Calculated properties

Task: estimate the Boltzmann equation in the hybrid HSE06, with Na's mass set to 204 result for AuNaS (#12) (temperature: 300, mass of: Na, mass: 204.0) (remark: relaxed again to an a axis 9% longer than its try's).
Answer: κC/(κP + κC) at T = 300 K (phonon BTE, HSE06, mass substitution on one element) 16.00 %, 4ph share of the total scattering rate of heat-carrying phonons at 300 K (HSE06 phonon BTE, mass substitution on one element) 21.0 %, κL-weighted median phonon MFP at 300 K (HSE06 BTE, one element's atomic mass modified) 12.7 nm, κL along a at 300 K (HSE06 BTE, one element's mass changed) 0.50 W/m-K, b-axis lattice thermal conductivity κ_lat at 300 K with mass substitution on one element (HSE06, phonon BTE) 0.55 W/m-K and lattice thermal conductivity along the c axis at 300 K (BTE, HSE06) with the atomic mass of one element altered 0.85 W/m-K

Q: What does Boltzmann equation in the hybrid HSE06, with Co's mass set to 69.7 give for Al4Co2O9 (#165) (temperature: 300, mass of: Co, mass: 69.7)?
A: The κC/(κP + κC) at T = 300 K (phonon BTE, HSE06, mass substitution on one element) is 1.66 %, the 4ph share of the total scattering rate of heat-carrying phonons at 300 K (HSE06 phonon BTE, mass substitution on one element) is 1.6 %, the κL-weighted median phonon MFP at 300 K (HSE06 BTE, one element's atomic mass modified) is 105.7 nm, the κL along a at 300 K (HSE06 BTE, one element's mass changed) is 33.34 W/m-K, the b-axis lattice thermal conductivity κ_lat at 300 K with mass substitution on one element (HSE06, phonon BTE) is 33.34 W/m-K and the lattice thermal conductivity along the c axis at 300 K (BTE, HSE06) with the atomic mass of one element altered is 32.85 W/m-K.